cubic V<sub>3</sub>Sb(110) on B3 AlSb(110) / r2SCAN+rVV10 (remark: this method failed a lab check: work of separation) / work of separation: 3.50 J/m²
Ru2Si on Si(110), with segregated P / r2SCAN with HSE06 band edges (remark: this method failed its lab check) / electron barrier: 0.49 eV / hole barrier: 0.63 eV
In0.3125Al0.6875As0.25P0.75/GaAs on GaAs(001) / HSE06+SOC / electron barrier from the first layer into the second: -0.082 eV / hole barrier from the first layer into the second: -0.671 eV / computed first layer's gap: 2.057 eV / computed second layer's gap: 1.304 eV
AlN(0001) with a VPd<sub>2</sub> overlayer / r2SCAN meta-GGA / interface energy: 2.01 J/m²
NiAs-type RhTe(10-10) contact on cubic La<sub>2</sub>O<sub>3</sub>(110) / r2SCAN+rVV10 with HSE06 band edges (remark: this method failed a lab check: a barrier's change between two metals on one substrate) / electron barrier: 2.90 eV / hole barrier: 2.02 eV
In<sub>2</sub>AsP(001) with a Ni<sub>3</sub>Sn<sub>4</sub> overlayer / r2SCAN with HSE06 band edges (remark: this method failed its lab check) / electron barrier: 0.05 eV / hole barrier: 0.70 eV
tetragonal WSi<sub>2</sub>(001) contact on rhombohedral RbPrSe<sub>2</sub>(10-14) / r2SCAN+rVV10 with HSE06 band edges (remark: this method failed a lab check: a barrier's change between two metals on one substrate; 4f levels left out) / electron barrier: 0.77 eV / hole barrier: 1.75 eV
Ge<sub>0.6</sub>Ti<sub>0.4</sub>O<sub>2</sub> on a GaN substrate / dielectric-dependent PBE0 (remark: a learned potential made the glass) / computed insulator gap: 6.540 eV